Relaxed structures from a DFT study of the reaction O-H* + O-Ta(NtBu)(NEt2)2* → (O)2Ta(NtBu)(NEt2)* + HNEt2 (later ligand exchange; following O-H* + Ta(NtBu)(NEt2)3 → O-Ta(NtBu)(NEt2)2* + HNEt2; the grafted Ta is bonded to one O and two OH of the surface) on hydroxylated α-Al2O3(0001), with 15.3 bridging OH per nm²

They can include metastable forms, forms that only their symmetry keeps from distorting, and reference structures, such as a clean host or a free molecule. Many lattices were held, and may come from another functional. Learned potentials proposed many of the starting structures, and made any amorphous part.

A slab (49 Al, 12 C, 49 H, 3 N, 84 O and 1 Ta atoms), relaxed in r2SCAN+rVV10 with the first 35 atoms held:
198
Lattice="12.5758 0 0 -6.2879 10.891 0 0 0 25" pbc="T T F"
Al 0.001 0 6
Al 8.085 1.556 6
Al 3.594 3.112 6
Al -0.897 4.668 6
Al 7.187 6.224 6
Al 2.696 7.78 6
Al -1.796 9.335 6
O 11.002 0.59 6.137
O 1.299 1.069 6.137
O 3.871 1.453 6.137
O 6.511 2.146 6.137
O 9.383 2.625 6.137
O -0.621 3.009 6.137
O 2.019 3.702 6.137
O 4.892 4.181 6.137
O 7.464 4.565 6.137
O -2.472 5.258 6.137
O 0.401 5.737 6.137
O 2.972 6.121 6.137
O 5.612 6.814 6.137
O -4.091 7.293 6.137
O -1.519 7.677 6.137
O 1.121 8.369 6.137
O 3.994 8.848 6.137
O 6.565 9.233 6.137
O -3.37 9.925 6.137
O -0.498 10.404 6.137
O 2.074 10.788 6.137
Al 5.39 1.038 7.002
Al 0.899 2.594 7.002
Al 8.984 4.149 7.002
Al 4.492 5.705 7.002
Al 0.001 7.261 7.002
Al -4.49 8.817 7.002
Al 3.594 10.373 7.002
Al 2.695 0.519 7.278
Al 10.78 2.076 7.278
Al 6.291 3.632 7.278
Al 1.795 5.189 7.279
Al -2.692 6.741 7.279
Al 5.389 8.298 7.279
Al 0.899 9.854 7.278
O 4.273 0.07 8.285
O 6.785 0.559 8.274
O 9.599 0.931 8.273
O -0.212 1.621 8.275
O 2.298 2.119 8.28
O 5.103 2.488 8.284
O 7.869 3.179 8.275
O 10.383 3.67 8.273
O 0.62 4.043 8.28
O 3.376 4.736 8.279
O 5.888 5.226 8.278
O 8.702 5.6 8.274
O -1.113 6.291 8.277
O 1.4 6.782 8.276
O 4.208 7.154 8.28
O 6.971 7.845 8.281
O -3.094 8.34 8.276
O -0.283 8.714 8.274
O 2.482 9.402 8.277
O 4.992 9.89 8.272
O -4.774 10.268 8.277
Al 8.088 1.555 9.144
Al 3.591 3.12 9.141
Al -1.792 9.331 9.149
Al 6.285 10.89 9.14
Al -0.9 4.667 9.161
Al 7.191 6.219 9.151
Al 2.694 7.779 9.156
Al 5.388 1.04 9.606
Al 0.899 2.604 9.608
Al 8.992 4.153 9.606
Al 4.49 5.716 9.609
Al 0 7.262 9.608
Al -4.494 8.808 9.604
Al 3.588 10.366 9.606
O 11.186 0.47 10.447
O 0.209 5.622 10.448
O 1.309 8.268 10.446
O 8.359 0.123 10.455
O 1.123 0.974 10.461
O 3.849 1.681 10.475
O 6.7 2.036 10.451
O 9.198 2.519 10.455
O -0.617 3.227 10.451
O 2.215 3.594 10.491
O 4.705 4.084 10.466
O 7.468 4.791 10.452
O -2.278 5.135 10.463
O 2.974 6.334 10.469
O 5.803 6.701 10.468
O 8.306 7.183 10.462
O -1.518 7.907 10.458
O 3.81 8.736 10.466
O 6.571 9.458 10.462
O -3.191 9.808 10.464
O -0.692 10.305 10.465
Al 2.686 0.5 11.35
Al 10.775 2.076 11.369
Al 6.31 3.636 11.371
Al 1.762 5.207 11.394
Al -2.675 6.726 11.381
Al 5.393 8.29 11.394
Al 0.9 9.852 11.379
Al 12.55 0.01 11.699
Al 8.065 1.574 11.71
Al 3.607 3.142 11.695
Al -0.862 4.667 11.75
Al 7.178 6.247 11.72
Al 2.67 7.79 11.73
Al -1.824 9.358 11.723
O 5.14 2.648 12.507
O 1.524 6.68 12.535
O 4.053 0.026 12.602
O 6.934 0.451 12.601
H 4.831 0.614 12.594
O 9.6 1.098 12.558
O -0.447 1.528 12.565
H 0.267 2.178 12.63
O 7.678 3.101 12.61
O -2.004 3.548 12.611
H 8.437 3.711 12.635
O 0.679 4.233 12.629
O 6.059 5.106 12.603
O 8.719 5.761 12.559
O -1.308 6.211 12.6
H -0.546 6.818 12.624
O 4.218 7.31 12.575
O 6.773 7.766 12.624
O -2.944 8.224 12.604
O -0.284 8.902 12.568
O 2.272 9.33 12.609
O 5.148 9.772 12.602
H 3.022 9.951 12.637
O -4.762 10.503 12.573
O 3.172 4.634 12.699
H 7.536 8.369 12.658
O 2.481 2.12 12.786
H 3.872 5.316 12.758
H 7.33 0.169 13.43
H 3.047 1.687 13.446
H 5.335 2.799 13.432
H -1.56 3.284 13.427
H 6.482 4.801 13.412
H -2.556 7.94 13.437
H 5.529 9.502 13.442
H 9.756 1.388 13.459
H 8.903 5.991 13.47
H 1.558 6.391 13.486
H 4.357 7.585 13.483
H -0.109 9.14 13.479
H -4.645 10.819 13.472
Ta 1.653 3.776 14.338
H 4.768 4.327 14.5
H 11.622 0.666 14.557
H 2.41 8.279 14.703
H 5.724 1.88 14.982
H 10.198 2.774 14.965
H -0.578 5.635 15.002
N 1.493 5.69 15.082
H 3.537 6.039 15.157
H 0.07 7.24 15.231
N 0.399 2.889 15.276
H 6.766 3.267 15.322
N 3.313 3.164 15.424
C 4.65 3.758 15.425
C 0.196 6.187 15.541
C 11.904 0.711 15.609
C 5.824 2.782 15.599
H 0.299 0.216 15.728
C 2.641 6.349 15.707
C 2.587 7.875 15.704
C 10.621 2.839 15.971
C -0.572 2.173 16.072
H 3.54 8.272 16.072
H 11.171 0.167 16.215
H -1.888 3.897 16.237
H 4.739 4.504 16.232
H 2.225 1.709 16.424
H 1.805 8.261 16.364
H 3.955 1.471 16.524
C 3.166 2.238 16.553
H 5.918 2.448 16.634
H 9.912 2.355 16.651
H 2.789 5.994 16.74
C -0.027 6.073 17.042
H -1.046 6.374 17.307
H 0.121 5.039 17.36
C -0.184 2.169 17.561
H 0.663 6.702 17.611
H 0.75 1.632 17.729
C 3.188 2.925 17.914
H -0.068 3.183 17.946
H 2.409 3.693 17.958
H -0.966 1.671 18.143
H 4.15 3.405 18.115
H 3.006 2.204 18.717

A slab (49 Al, 12 C, 49 H, 3 N, 84 O and 1 Ta atoms), relaxed in r2SCAN+rVV10 with the first 35 atoms held:
198
Lattice="12.5758 0 0 -6.2879 10.891 0 0 0 25" pbc="T T F"
Al 0.001 0 6
Al 8.085 1.556 6
Al 3.594 3.112 6
Al -0.897 4.668 6
Al 7.187 6.224 6
Al 2.696 7.78 6
Al -1.796 9.335 6
O 11.002 0.59 6.137
O 1.299 1.069 6.137
O 3.871 1.453 6.137
O 6.511 2.146 6.137
O 9.383 2.625 6.137
O -0.621 3.009 6.137
O 2.019 3.702 6.137
O 4.892 4.181 6.137
O 7.464 4.565 6.137
O -2.472 5.258 6.137
O 0.401 5.737 6.137
O 2.972 6.121 6.137
O 5.612 6.814 6.137
O -4.091 7.293 6.137
O -1.519 7.677 6.137
O 1.121 8.369 6.137
O 3.994 8.848 6.137
O 6.565 9.233 6.137
O -3.37 9.925 6.137
O -0.498 10.404 6.137
O 2.074 10.788 6.137
Al 5.39 1.038 7.002
Al 0.899 2.594 7.002
Al 8.984 4.149 7.002
Al 4.492 5.705 7.002
Al 0.001 7.261 7.002
Al -4.49 8.817 7.002
Al 3.594 10.373 7.002
Al 2.695 0.519 7.278
Al 10.781 2.075 7.278
Al 6.29 3.633 7.278
Al 1.795 5.188 7.279
Al -2.693 6.741 7.277
Al 5.39 8.298 7.279
Al 0.898 9.854 7.277
O 4.272 0.071 8.282
O 6.784 0.562 8.275
O 9.598 0.93 8.275
O -0.21 1.619 8.277
O 2.301 2.118 8.281
O 5.101 2.49 8.283
O 7.87 3.179 8.274
O 10.385 3.667 8.271
O 0.62 4.041 8.282
O 3.373 4.741 8.281
O 5.887 5.228 8.276
O 8.704 5.599 8.273
O -1.11 6.287 8.276
O 1.4 6.783 8.278
O 4.205 7.156 8.282
O 6.973 7.844 8.28
O -3.091 8.336 8.274
O -0.285 8.713 8.274
O 2.479 9.405 8.279
O 4.992 9.89 8.273
O -4.772 10.266 8.277
Al 8.086 1.559 9.144
Al 3.591 3.125 9.146
Al -1.795 9.333 9.148
Al 6.289 10.885 9.142
Al -0.899 4.663 9.159
Al 7.192 6.218 9.152
Al 2.692 7.784 9.156
Al 5.389 1.045 9.602
Al 0.907 2.596 9.612
Al 8.992 4.15 9.603
Al 4.487 5.722 9.612
Al 0.001 7.256 9.602
Al -4.491 8.802 9.605
Al 3.588 10.372 9.606
O 9.205 2.516 10.45
O 7.472 4.799 10.443
O 1.3 8.275 10.449
O 8.35 0.136 10.454
O 11.192 0.467 10.451
O 1.131 0.968 10.467
O 3.858 1.671 10.479
O 6.695 2.048 10.456
O -0.612 3.212 10.458
O 2.22 3.587 10.492
O 4.7 4.088 10.46
O -2.272 5.118 10.458
O 0.211 5.617 10.452
O 2.965 6.346 10.482
O 5.802 6.71 10.465
O 8.312 7.179 10.464
O -1.514 7.884 10.459
O 3.809 8.741 10.462
O 6.574 9.456 10.461
O -3.184 9.79 10.46
O -0.7 10.306 10.458
Al 2.703 0.485 11.349
Al 10.778 2.057 11.378
Al 6.311 3.669 11.378
Al 1.765 5.206 11.392
Al -2.669 6.698 11.383
Al 5.393 8.292 11.395
Al 0.888 9.884 11.366
Al 12.564 0.007 11.703
Al 8.075 1.602 11.707
Al 3.632 3.127 11.701
Al -0.855 4.615 11.747
Al 7.187 6.257 11.725
Al 2.667 7.818 11.726
Al -1.809 9.3 11.721
O 9.589 1.078 12.546
H 4.913 0.415 12.593
O 6.86 0.535 12.586
O -0.451 1.509 12.591
O 5.161 2.775 12.579
O 7.689 3.124 12.595
O -2.017 3.522 12.607
H 8.439 3.744 12.634
O 0.696 4.244 12.636
O 6.036 5.147 12.562
O 8.723 5.748 12.556
O -1.313 6.15 12.604
H -0.469 6.624 12.625
O 1.462 6.745 12.561
O 4.196 7.33 12.586
O 6.775 7.774 12.625
O -2.919 8.182 12.61
O -0.257 9.025 12.617
O 2.267 9.374 12.579
O 5.153 9.771 12.599
H 3.014 9.998 12.611
O -4.747 10.494 12.571
O -2.235 10.859 12.596
H 0.256 2.16 12.705
O 3.17 4.664 12.658
H 3.912 5.302 12.722
H 7.528 8.389 12.658
O 2.518 2.106 12.787
H 0.173 8.19 12.844
H 5.595 1.961 12.857
H 7.124 0.145 13.427
H 3.094 1.678 13.441
H 6.295 4.785 13.413
H 5.527 9.498 13.442
H 9.751 1.321 13.459
H -1.64 3.274 13.459
H 8.896 5.966 13.472
H 1.545 6.418 13.515
H 4.332 7.613 13.493
H -2.537 7.934 13.457
H -4.63 10.794 13.475
Ta 1.748 3.825 14.339
H 12.249 0.405 14.622
H 4.596 4.939 14.66
H 2.192 8.396 14.745
H 5.499 3.458 14.827
H 4.499 0.767 14.901
H 10.547 2.172 14.929
H -0.618 5.444 14.864
N 1.432 5.739 15.064
H -0.176 7.115 15.114
N 0.612 2.811 15.291
C 4.723 4.07 15.308
N 3.453 3.348 15.364
C 0.054 6.085 15.438
H 3.415 6.264 15.394
C -0.05 0.497 15.673
H 0.99 0.178 15.806
C 2.434 6.501 15.813
C 2.248 8.016 15.77
C 4.648 1.185 15.902
H 5.65 1.621 15.942
C 10.883 2.361 15.952
C -0.218 1.963 16.104
H 2.593 1.68 16.242
H -1.829 3.425 16.168
C 3.554 2.191 16.262
H 1.342 8.336 16.292
H 3.095 8.499 16.269
H 5.603 10.728 16.275
H 6.088 5.221 16.519
H 4.625 0.351 16.611
H 10.243 1.781 16.625
C 5.244 4.54 16.666
C -0.249 5.948 16.923
H 2.47 6.169 16.863
H -1.318 6.09 17.11
H 4.471 5.068 17.23
H 3.709 2.526 17.299
H 5.601 3.709 17.28
H 0.033 4.951 17.268
H 0.292 6.681 17.527
C 0.159 2.088 17.591
H 1.208 1.839 17.754
H -0.01 3.103 17.954
H -0.454 1.407 18.19

A slab (49 Al, 12 C, 49 H, 3 N, 84 O and 1 Ta atoms), relaxed in r2SCAN+rVV10 with the first 35 atoms held:
198
Lattice="12.5758 0 0 -6.2879 10.891 0 0 0 25" pbc="T T F"
Al 0.001 0 6
Al 8.085 1.556 6
Al 3.594 3.112 6
Al -0.897 4.668 6
Al 7.187 6.224 6
Al 2.696 7.78 6
Al -1.796 9.335 6
O 11.002 0.59 6.137
O 1.299 1.069 6.137
O 3.871 1.453 6.137
O 6.511 2.146 6.137
O 9.383 2.625 6.137
O -0.621 3.009 6.137
O 2.019 3.702 6.137
O 4.892 4.181 6.137
O 7.464 4.565 6.137
O -2.472 5.258 6.137
O 0.401 5.737 6.137
O 2.972 6.121 6.137
O 5.612 6.814 6.137
O -4.091 7.293 6.137
O -1.519 7.677 6.137
O 1.121 8.369 6.137
O 3.994 8.848 6.137
O 6.565 9.233 6.137
O -3.37 9.925 6.137
O -0.498 10.404 6.137
O 2.074 10.788 6.137
Al 5.39 1.038 7.002
Al 0.899 2.594 7.002
Al 8.984 4.149 7.002
Al 4.492 5.705 7.002
Al 0.001 7.261 7.002
Al -4.49 8.817 7.002
Al 3.594 10.373 7.002
Al 2.696 0.519 7.278
Al 10.782 2.075 7.279
Al 6.29 3.633 7.279
Al 1.795 5.19 7.281
Al -2.692 6.74 7.277
Al 5.388 8.297 7.279
Al 0.9 9.853 7.278
O 4.27 0.071 8.285
O 6.783 0.563 8.274
O 9.6 0.932 8.274
O -0.209 1.619 8.277
O 2.302 2.12 8.286
O 5.098 2.49 8.287
O 7.869 3.179 8.273
O 10.385 3.666 8.272
O 0.621 4.038 8.283
O 3.373 4.741 8.28
O 5.887 5.227 8.275
O 8.704 5.598 8.271
O -1.111 6.286 8.274
O 1.4 6.783 8.278
O 4.207 7.157 8.28
O 6.974 7.842 8.28
O -3.091 8.334 8.27
O -0.286 8.713 8.267
O 2.483 9.407 8.274
O 4.994 9.89 8.271
O -4.77 10.266 8.278
Al 8.087 1.559 9.142
Al 3.586 3.134 9.149
Al -1.79 9.326 9.143
Al 6.287 10.886 9.138
Al -0.899 4.664 9.159
Al 7.191 6.214 9.151
Al 2.695 7.787 9.167
Al 5.389 1.047 9.6
Al 0.911 2.607 9.618
Al 8.992 4.15 9.602
Al 4.484 5.727 9.613
Al 0.01 7.251 9.604
Al -4.495 8.791 9.599
Al 3.587 10.367 9.606
O 8.348 0.14 10.449
O 9.201 2.516 10.449
O 7.474 4.799 10.442
O 0.204 5.602 10.445
O 1.3 8.294 10.422
O -3.177 9.771 10.449
O 11.193 0.466 10.452
O 1.135 0.97 10.465
O 3.85 1.672 10.492
O 6.69 2.051 10.457
O -0.614 3.205 10.465
O 2.216 3.595 10.513
O 4.701 4.089 10.46
O -2.274 5.115 10.461
O 2.971 6.348 10.474
O 5.806 6.712 10.461
O 8.319 7.177 10.464
O -1.508 7.881 10.453
O 3.806 8.745 10.464
O 6.576 9.457 10.46
O -0.702 10.309 10.455
Al 2.711 0.448 11.295
Al 10.771 2.052 11.377
Al 6.312 3.674 11.378
Al 1.749 5.264 11.438
Al -2.653 6.697 11.386
Al 5.379 8.292 11.39
Al 0.893 9.88 11.358
Al 12.565 0.009 11.702
Al 8.067 1.599 11.705
Al 3.631 3.144 11.701
Al -0.859 4.61 11.746
Al 7.195 6.264 11.72
Al -1.787 9.294 11.721
Al 2.624 7.791 11.755
O 9.583 1.077 12.542
O 1.437 6.736 12.548
O -4.729 10.511 12.55
H 4.913 0.424 12.566
O 6.851 0.532 12.583
O -0.453 1.507 12.598
O 5.159 2.784 12.586
O 7.687 3.122 12.599
O -2.026 3.52 12.607
H 8.441 3.736 12.637
O 6.046 5.153 12.557
O 8.731 5.755 12.557
O -1.282 6.152 12.602
H -0.399 6.581 12.608
O 4.196 7.332 12.584
O 6.778 7.779 12.622
O -2.903 8.183 12.616
H 7.533 8.392 12.648
O -0.238 9.001 12.608
O 2.269 9.38 12.579
O 5.163 9.774 12.606
H 3.027 9.99 12.595
O -2.238 10.871 12.586
H 0.243 2.176 12.677
O 0.687 4.213 12.668
O 3.173 4.673 12.67
H 3.89 5.34 12.731
H 0.208 8.144 12.752
H 5.594 1.967 12.857
O 2.535 2.165 12.881
H 7.117 0.13 13.417
H 3.133 1.637 13.433
H 6.312 4.793 13.407
H -2.493 7.923 13.447
H 5.548 9.483 13.437
H 9.729 1.316 13.458
H -1.659 3.269 13.462
H 8.887 5.996 13.471
H 4.324 7.634 13.485
H -4.577 10.771 13.46
H 1.378 6.251 13.931
Ta 1.796 3.74 14.291
H -0.086 0.314 14.625
H 4.589 5.074 14.611
H 5.519 3.616 14.818
H 1.954 8.483 14.78
H 10.746 1.972 14.85
H -0.69 5.36 14.877
N 1.344 5.805 14.947
H 4.523 0.898 14.994
H 3.312 6.396 15.232
H -0.35 7.042 15.219
N 0.71 2.755 15.322
C 4.746 4.237 15.292
N 3.495 3.487 15.405
C -0.037 6.015 15.455
C 0.173 0.415 15.68
C 2.351 6.564 15.722
H 1.229 0.161 15.827
C 2.081 8.063 15.783
H 5.729 1.806 15.916
C 10.995 2.18 15.893
C 4.731 1.362 15.965
C -0.096 1.864 16.114
H -1.789 3.232 16.106
H 2.931 8.564 16.258
H 5.859 10.603 16.267
H 2.696 1.857 16.408
C 3.651 2.374 16.35
H 6.117 5.468 16.409
H 1.192 8.301 16.371
H 10.354 1.559 16.528
C 5.292 4.778 16.613
H 4.763 0.559 16.709
H 2.434 6.134 16.724
C -0.175 5.743 16.939
H 0.28 4.78 17.18
H 4.525 5.319 17.174
H -1.231 5.707 17.22
H 5.683 3.985 17.255
H 3.865 2.757 17.361
C 0.212 2.002 17.614
H 0.303 6.512 17.551
H 1.266 1.811 17.823
H -0.032 3.002 17.977
H -0.386 1.283 18.182

A slab (49 Al, 8 C, 38 H, 2 N, 84 O and 1 Ta atoms), relaxed in r2SCAN+rVV10 with the first 35 atoms held:
182
Lattice="12.5758 0 0 -6.2879 10.891 0 0 0 25" pbc="T T F"
Al 0.001 0 6
Al 8.085 1.556 6
Al 3.594 3.112 6
Al -0.897 4.668 6
Al 7.187 6.224 6
Al 2.696 7.78 6
Al -1.796 9.335 6
O 11.002 0.59 6.137
O 1.299 1.069 6.137
O 3.871 1.453 6.137
O 6.511 2.146 6.137
O 9.383 2.625 6.137
O -0.621 3.009 6.137
O 2.019 3.702 6.137
O 4.892 4.181 6.137
O 7.464 4.565 6.137
O -2.472 5.258 6.137
O 0.401 5.737 6.137
O 2.972 6.121 6.137
O 5.612 6.814 6.137
O -4.091 7.293 6.137
O -1.519 7.677 6.137
O 1.121 8.369 6.137
O 3.994 8.848 6.137
O 6.565 9.233 6.137
O -3.37 9.925 6.137
O -0.498 10.404 6.137
O 2.074 10.788 6.137
Al 5.39 1.038 7.002
Al 0.899 2.594 7.002
Al 8.984 4.149 7.002
Al 4.492 5.705 7.002
Al 0.001 7.261 7.002
Al -4.49 8.817 7.002
Al 3.594 10.373 7.002
Al 2.696 0.519 7.276
Al 10.78 2.075 7.278
Al 6.29 3.632 7.277
Al 1.796 5.189 7.28
Al -2.693 6.742 7.278
Al 5.389 8.298 7.28
Al 0.9 9.853 7.279
O 4.276 0.068 8.28
O 6.788 0.56 8.276
O 9.6 0.93 8.278
O -0.216 1.622 8.277
O 2.295 2.116 8.276
O 5.106 2.488 8.275
O 7.868 3.179 8.275
O 10.381 3.67 8.273
O 0.615 4.043 8.279
O 3.376 4.736 8.277
O 5.888 5.228 8.275
O 8.699 5.6 8.273
O -1.109 6.29 8.279
O 1.398 6.782 8.28
O 4.208 7.156 8.28
O 6.97 7.847 8.279
O -3.093 8.338 8.274
O -0.28 8.712 8.276
O 2.48 9.401 8.282
O 4.991 9.895 8.28
O -4.774 10.268 8.276
Al 0.001 0 9.146
Al 8.087 1.556 9.148
Al 3.593 3.115 9.137
Al 7.188 6.221 9.148
Al -1.79 9.33 9.147
Al -0.9 4.666 9.152
Al 2.694 7.779 9.159
Al 5.391 1.038 9.603
Al 0.892 2.601 9.608
Al 8.986 4.153 9.604
Al 4.486 5.714 9.607
Al 0.001 7.257 9.613
Al -4.495 8.813 9.602
Al 3.59 10.372 9.613
O 9.188 2.515 10.449
O 4.713 4.078 10.449
O -2.282 5.154 10.445
O 8.359 0.121 10.464
O 11.191 0.483 10.476
O 1.109 0.966 10.456
O 3.864 1.684 10.457
O 6.693 2.034 10.459
O -0.626 3.222 10.459
O 2.206 3.592 10.47
O 7.466 4.792 10.455
O 0.219 5.62 10.469
O 2.969 6.345 10.467
O 5.799 6.702 10.465
O 8.3 7.188 10.459
O -1.519 7.907 10.457
O 1.305 8.258 10.468
O 3.807 8.743 10.47
O 6.565 9.458 10.461
O -3.185 9.812 10.452
O -0.686 10.302 10.463
Al 2.692 0.513 11.336
Al 10.761 2.076 11.383
Al 6.299 3.633 11.375
Al 1.793 5.182 11.415
Al -2.688 6.741 11.378
Al 5.391 8.294 11.391
Al 0.899 9.852 11.391
Al 12.559 0.008 11.714
Al 8.059 1.575 11.717
Al 3.6 3.154 11.688
Al -0.901 4.691 11.72
Al 7.168 6.244 11.715
Al 2.672 7.793 11.732
Al -1.823 9.365 11.717
O 5.117 2.656 12.547
O 10.513 3.562 12.537
O 4.053 0.021 12.595
O 6.933 0.448 12.607
H 4.82 0.623 12.611
O 9.595 1.111 12.575
O 2.433 2.056 12.615
O 7.665 3.106 12.61
H 8.424 3.719 12.608
O 0.637 4.231 12.642
O 3.191 4.658 12.613
O 6.045 5.109 12.6
H 3.93 5.292 12.644
O 8.707 5.775 12.565
O -1.324 6.216 12.6
O 1.526 6.666 12.584
H -0.559 6.818 12.644
O 4.218 7.319 12.568
O 6.77 7.764 12.623
O -2.946 8.232 12.603
H 7.531 8.371 12.644
O -0.288 8.896 12.571
O 2.267 9.319 12.629
O 5.152 9.769 12.608
O -4.747 10.471 12.552
O -0.414 1.507 12.652
H 3.019 9.938 12.659
H 7.327 0.175 13.44
H 2.832 1.635 13.4
H 6.446 4.817 13.424
H -2.547 7.943 13.43
H 5.536 9.495 13.446
H 9.762 1.409 13.473
H 5.282 2.897 13.46
H -1.804 3.419 13.474
H 8.848 6.059 13.469
H 1.758 6.35 13.46
H 4.381 7.563 13.479
H -0.12 9.154 13.477
H -4.526 10.689 13.462
Ta 0.527 2.691 13.798
H 3.015 3.535 14.719
H 9.078 3.182 14.814
H -2.15 5.4 14.805
H 4.577 1.517 14.958
N -0.754 3.18 14.991
N 1.86 1.834 15.146
H -5.462 10.111 15.239
H 12.11 0.441 15.374
C 2.904 2.79 15.524
H 9.669 1.837 15.822
C 4.274 2.161 15.791
C 9.53 2.923 15.777
C -1.888 5.149 15.836
H 5.033 2.938 15.935
C -5.9 10.876 15.89
C -1.696 3.632 15.978
H -0.951 5.667 16.063
C 1.417 1.035 16.28
H 2.59 3.357 16.42
H -2.664 5.514 16.518
H 8.82 3.204 16.563
H 2.28 0.522 16.729
H 4.267 1.546 16.694
H 6.294 10.368 16.78
H 0.997 1.685 17.065
C -1.187 3.322 17.391
H -1.111 2.242 17.542
H -0.197 3.762 17.538
H -1.866 3.731 18.146

A slab (49 Al, 8 C, 38 H, 2 N, 84 O and 1 Ta atoms), relaxed in r2SCAN+rVV10 with the first 35 atoms held:
182
Lattice="12.5758 0 0 -6.2879 10.891 0 0 0 25" pbc="T T F"
Al 0.001 0 6
Al 8.085 1.556 6
Al 3.594 3.112 6
Al -0.897 4.668 6
Al 7.187 6.224 6
Al 2.696 7.78 6
Al -1.796 9.335 6
O 11.002 0.59 6.137
O 1.299 1.069 6.137
O 3.871 1.453 6.137
O 6.511 2.146 6.137
O 9.383 2.625 6.137
O -0.621 3.009 6.137
O 2.019 3.702 6.137
O 4.892 4.181 6.137
O 7.464 4.565 6.137
O -2.472 5.258 6.137
O 0.401 5.737 6.137
O 2.972 6.121 6.137
O 5.612 6.814 6.137
O -4.091 7.293 6.137
O -1.519 7.677 6.137
O 1.121 8.369 6.137
O 3.994 8.848 6.137
O 6.565 9.233 6.137
O -3.37 9.925 6.137
O -0.498 10.404 6.137
O 2.074 10.788 6.137
Al 5.39 1.038 7.002
Al 0.899 2.594 7.002
Al 8.984 4.149 7.002
Al 4.492 5.705 7.002
Al 0.001 7.261 7.002
Al -4.49 8.817 7.002
Al 3.594 10.373 7.002
Al 2.696 0.518 7.276
Al 10.779 2.075 7.279
Al 6.29 3.632 7.277
Al 1.796 5.189 7.279
Al -2.694 6.742 7.278
Al 5.389 8.298 7.28
Al 0.899 9.854 7.28
O 4.276 0.068 8.279
O 6.788 0.56 8.276
O 9.6 0.93 8.279
O -0.216 1.622 8.277
O 2.295 2.115 8.275
O 5.106 2.487 8.275
O 7.868 3.179 8.276
O 10.381 3.67 8.273
O 0.615 4.043 8.279
O 3.376 4.736 8.278
O 5.888 5.228 8.275
O 8.699 5.6 8.273
O -1.11 6.291 8.278
O 1.398 6.782 8.28
O 4.207 7.156 8.28
O 6.97 7.846 8.279
O -3.093 8.337 8.273
O -0.281 8.712 8.276
O 2.48 9.402 8.282
O 4.991 9.895 8.281
O -4.774 10.267 8.276
Al 0.001 0 9.148
Al 8.088 1.556 9.15
Al 3.593 3.114 9.136
Al 7.188 6.221 9.148
Al -1.792 9.33 9.147
Al -0.901 4.666 9.151
Al 2.694 7.779 9.158
Al 5.392 1.038 9.603
Al 0.891 2.6 9.608
Al 8.985 4.151 9.605
Al 4.486 5.713 9.608
Al 0 7.259 9.612
Al -4.497 8.813 9.603
Al 3.592 10.373 9.614
O -2.283 5.155 10.444
O -3.185 9.811 10.45
O 8.361 0.121 10.465
O 11.191 0.483 10.479
O 1.109 0.965 10.455
O 3.864 1.684 10.454
O 6.695 2.033 10.459
O 9.19 2.514 10.451
O -0.625 3.224 10.46
O 2.204 3.592 10.469
O 4.713 4.075 10.45
O 7.465 4.791 10.456
O 0.218 5.621 10.469
O 2.969 6.344 10.466
O 5.798 6.701 10.465
O 8.298 7.188 10.459
O -1.519 7.908 10.457
O 1.305 8.258 10.468
O 3.807 8.743 10.47
O 6.564 9.458 10.461
O -0.686 10.303 10.463
Al 2.691 0.512 11.334
Al 10.766 2.077 11.39
Al 6.299 3.63 11.376
Al 1.793 5.184 11.411
Al -2.689 6.743 11.378
Al 5.391 8.293 11.391
Al 0.899 9.853 11.39
Al 12.559 0.01 11.718
Al 8.063 1.574 11.717
Al 3.599 3.152 11.686
Al -0.905 4.694 11.717
Al 7.166 6.242 11.716
Al 2.672 7.794 11.733
Al -1.822 9.366 11.717
O 5.115 2.649 12.547
O 10.514 3.563 12.54
O -4.746 10.463 12.546
O 4.05 0.02 12.597
O 6.936 0.448 12.606
H 4.813 0.626 12.62
O 9.599 1.112 12.579
O 2.429 2.052 12.607
O 7.664 3.105 12.611
H 8.421 3.72 12.61
O 0.632 4.238 12.644
O 3.186 4.654 12.611
O 6.041 5.106 12.599
H 3.927 5.287 12.646
O 8.707 5.774 12.565
O -1.325 6.218 12.6
O 1.526 6.665 12.584
H -0.56 6.82 12.643
O 4.217 7.318 12.567
O 6.769 7.762 12.623
O -2.946 8.233 12.603
H 7.53 8.368 12.642
O -0.287 8.897 12.57
O 2.268 9.319 12.63
O 5.153 9.769 12.611
O -0.402 1.508 12.658
H 3.02 9.936 12.66
H 7.33 0.172 13.438
H 2.835 1.64 13.392
H 6.433 4.819 13.428
H -2.548 7.943 13.429
H 5.54 9.493 13.447
H 9.765 1.412 13.476
H 5.293 2.867 13.462
H -1.8 3.422 13.477
H 8.852 6.051 13.471
H 1.764 6.347 13.458
H 4.379 7.562 13.479
H -0.119 9.157 13.477
H -4.522 10.667 13.457
Ta 0.534 2.711 13.803
H 3.392 3.3 14.576
H 9.079 3.264 14.814
H -2.081 5.452 14.828
N -0.757 3.19 14.99
N 1.908 1.95 15.167
H -5.286 10.184 15.283
H 12.222 0.446 15.388
C 3.075 2.775 15.485
H 9.623 1.904 15.825
H 3.912 2.127 15.801
C 9.519 2.994 15.779
C 0.516 0.043 15.919
C -1.828 5.183 15.857
C -1.684 3.658 15.983
H -0.874 5.666 16.09
C 1.482 1.151 16.31
H 1.999 4.49 16.261
H -2.591 5.566 16.542
H 8.818 3.298 16.563
C 2.829 3.838 16.556
H 3.722 4.458 16.69
H 2.376 0.699 16.771
H 6.434 10.416 16.809
H 1.01 1.77 17.086
C -1.184 3.319 17.393
H -1.132 2.235 17.528
H 2.581 3.397 17.525
H -0.187 3.738 17.551
H -1.858 3.73 18.152
